DFT results

Task: estimate the optB88-vdW//rev-vdW-DF2 result for transfer of the cyclic CCHCHCHCH ligand from adsorbed Mo(cyclo[CCHCHCHCH])(CO)₂(NO) to the Mo(111) surface, giving Mo(CO)₂(NO)* and cyclo[CCHCHCHCH]* (remark: this method puts whole depositions too far uphill).
Answer: ΔE of reaction with adsorbates at infinite separation -0.52 eV

Task: estimate the optB88-vdW//rev-vdW-DF2 result for *SiBr₂Cl → *SiBr₂ + *Cl on TaSi₂(10-12) (Si-terminated) (remark: not checked against measurements).
Answer: ΔE of reaction with adsorbates at infinite separation -0.20 eV

Q: What does r²SCAN+rVV10 give for the reaction imidazole → N2C3H3* + H* (by N-H scission) on amorphous HfO₂ with 6.7 OH per 100 Å² of surface (surface cell area 1.19 nm²) (remark: not checked against measurements; one patch of a glass that a learned potential made)?
A: The ΔE_rxn (separated reactants → adsorbed products) is -0.95 eV.

Task: estimate the r²SCAN+rVV10//rev-vdW-DF2 result for Ni(CH₂CHCH₂)₂* + H* → Ni(CH₂CHCH₂)* + CH₃CHCH₂* on NiAl(110) (Al/Ni termination) (remark: this method puts whole depositions too far uphill).
Answer: ΔE of reaction with adsorbates at infinite separation -0.55 eV

Task: estimate the r²SCAN+rVV10//rev-vdW-DF2 result for the reaction SiClN(C(CH3)(NCH3))(CH3)* → Me-amd* + SiCl* on Ru/Si-terminated CsCl-type RuSi(110) (Me-amd: N,N'-dimethylacetamidinate) (remark: not checked against measurements).
Answer: ΔE of reaction with adsorbates at infinite separation 0.21 eV

Q: What does optB88-vdW//r²SCAN+rVV10 give for the reaction Hhfac → hfac* + H* (by O-H scission, opening one of the surface's Si-O bonds; Hhfac = hexafluoroacetylacetone (enol)) on amorphous SiO₂ with 4.1 OH per 100 Å² of surface (surface cell area 1.45 nm²) (remark: not checked against measurements; one patch of a glass that a learned potential made; the slab has a lower form)?
A: The ΔE_rxn (separated reactants → adsorbed products) is -0.41 eV.

Task: estimate the rev-vdW-DF2//r²SCAN+rVV10 result for the reaction H2 → H* + H* (with one H going to the surface's O) on Ru(0001) with a (2×2) overlayer of 0.25 ML O in hcp hollow sites (surface cell area 1.01 nm²) (remark: not checked against measurements).
Answer: reaction energy to the adsorbed products relative to the separated reactants (annealed surface) -0.34 eV

Q: What does optB88-vdW//rev-vdW-DF2 give for *AlH(CH₃)₂ + *RuCl₄ → *AlH(CH₃)₂Cl + *RuCl₃ on Al-terminated RuAl(100) (remark: this method puts whole depositions too far uphill; a bond is so stretched that an adsorbate may be little more than its pieces)?
A: The ΔE of reaction with adsorbates at infinite separation is -0.26 eV.

Task: estimate the PBE0-D3(BJ) on r²SCAN+rVV10 geometries result for the reaction Si-N + H2O → Si-OH + H-N of one molecule with one Si-N bond in vitreous Si₂N₂O (single reaction site picked for a low TS: breaking bond 1.79 Å, first shell of attacked Si 4 N, first shell of leaving N 3 Si, angles to the bond at leaving atom 93° and 156°) (remark: the same calculation in r2SCAN+rVV10 missed its lab check on reaction energies; a learned potential made the glass).
Answer: Δ_rE relative to the infinitely separated molecule and glass, negative if exoergic -1.19 eV

Task: estimate the HSE06-D3(BJ)//r²SCAN+rVV10 result for the reaction Hf(NMe2)4 → Hf(NMe2)3* + NMe2* (opening one of the surface's Si-N bonds; Hf(NMe2)4 = tetrakis(dimethylamido)hafnium) on amorphous Si3N4 with 4.3 F and 4.3 NH per nm² (1.16 nm² cell) (remark: not checked against measurements; its edge-sharing tetrahedra may be unusually reactive; one patch of a glass that a learned potential made; the slab has a lower form).
Answer: ΔE_rxn (separated reactants → adsorbed products) -1.52 eV

Q: What does RPBE//rev-vdW-DF2 give for loss of one H from SiHOC(CH₃)(CHC(CH₃)(O))* to form SiOC(CH₃)(CHC(CH₃)(O))* and H* on Si-terminated NiSi₂(111) (remark: not checked against measurements)?
A: The ΔE of reaction with adsorbates at infinite separation is 0.15 eV.

Task: estimate the r²SCAN+rVV10 result for the reaction Si-C + NH3 → Si-NH2 + H-C of one molecule with one Si-C bond in SiBCN glass (H atomic fraction 8%, model stoichiometry Si₂₈B₂₄N₅₄C₈H₁₀) (at one 1.77 Å bond picked for a low transition state and for a low product, with the attacked Si bonded to 2 N and 1 C, and the leaving C to 1 B and 2 Si at angles of 110° and 117° to the bond) (remark: this method missed its lab check on reaction energies; the glass is a bond-switching model; other bonds change too; this glass's gap and easiest reactions may be those of defects; the attacked bond doesn't fully break).
Answer: Δ_rE relative to the infinitely separated molecule and glass, negative if exoergic -2.55 eV

Task: estimate the rev-vdW-DF2 result for cyclo[CH(O)CHCHCHCHCH](ads) + O(ads) → cyclo[CCHCH(O)CHCHCH](ads) + OH(ads) on Rh(211) (remark: not checked against measurements).
Answer: ΔE of reaction with adsorbates at infinite separation 0.22 eV

Q: What does RPBE//rev-vdW-DF2 give for the reaction CF4* → CF3* + F* on Ir(111) (remark: not checked against measurements)?
A: The ΔE of reaction with adsorbates at infinite separation is 0.33 eV.

Task: estimate the r²SCAN+rVV10//rev-vdW-DF2 result for *CH₂CH → *CH₂C + *H on Mo₃Si(110) (Si-terminated) (remark: not checked against measurements).
Answer: ΔE of reaction with adsorbates at infinite separation 0.33 eV

Task: estimate the ωB97M-V//r²SCAN+rVV10 result for the reaction OH* + MeSO3H → O3SMe* + H2O (surface group's replacement) on hydroxylated bixbyite Y2O3(111), with 3.1 bridging OH per nm² (1.94 nm² cell) (remark: not checked against measurements).
Answer: reaction energy for the lowest-energy site found, between separated reactants and separated products -2.01 eV

Q: What does r²SCAN+rVV10 give for the etch step (*Si)2(*SiF)GeF + F2(g) → (*Si)(*SiF)GeF2 + *SiF (F2 breaking the Ge-Si back bond) on Si₀.₅Ge₀.₅(100)-(2×1) surface, each dimer atom capped by one F (initial first coordination shell of one Ge: F at 1.74 Å and Si at 2.40, 2.41, 2.46 Å, in-plane cell area 1.22 nm²) (remark: not checked against measurements; one random arrangement of the alloy)?
A: The ΔE_rxn (separated reactants → product) is -6.46 eV.

Q: What does r²SCAN+rVV10 give for the reaction MoCl5 → MoCl4* + Cl* at a full inhibitor layer of methanethiol (bound by MeSH + OH* → CH3S* + H2O; 4.5 per nm²) on amorphous Al₂O₃ with 7.2 OH per 100 Å² of surface (surface cell area 1.11 nm²) (remark: not checked against measurements; in the adsorbed product the ligand only bridges to the surface; one patch of a glass that a learned potential made; the slab has a lower form)?
A: The ΔE_rxn (separated reactants → adsorbed products) is 0.31 eV.

Task: estimate the optB88-vdW//rev-vdW-DF2 result for the elementary step SiBrI* + * → SiBr* + I* on C54-TiSi₂(111) with Si termination (remark: not checked against measurements).
Answer: ΔE of reaction with adsorbates at infinite separation -0.04 eV

Task: estimate the optB88-vdW//r²SCAN+rVV10 result for the reaction Si2H6 → SiH2(SiH3)* + H* (opening one of the surface's Si-Si bonds) on (110)-oriented silicon terminated with one hydrogen per topmost surface atom (surface cell area 1.25 nm²) (remark: not checked against measurements).
Answer: ΔE_rxn (separated reactants → adsorbed products) 0.73 eV

Task: estimate the RPBE//rev-vdW-DF2 result for C₂H₅(ads) → C₂H₄(ads) + H(ads) on Al-terminated θ-phase CuAl₂(001) (remark: not checked against measurements).
Answer: ΔE of reaction with adsorbates at infinite separation 0.35 eV

Q: What does RPBE//rev-vdW-DF2 give for the reaction CH3NHC* → CH2NHC* + H* on Ni(111) (remark: not checked against measurements)?
A: The ΔE of reaction with adsorbates at infinite separation is 1.04 eV.

Task: estimate the RPBE//rev-vdW-DF2 result for *CH₂CHCH → *CHCHCH + *H on the Al/Ir-terminated IrAl(110) facet (remark: not checked against measurements).
Answer: ΔE of reaction with adsorbates at infinite separation -0.44 eV

Task: estimate the r²SCAN+rVV10//rev-vdW-DF2 result for *Al(CH₃)₂BrCl → *Al(CH₃)₂Br + *Cl on the Al/Sc-terminated Al₃Sc(111) facet (remark: this method puts whole depositions too far uphill).
Answer: ΔE of reaction with adsorbates at infinite separation -0.36 eV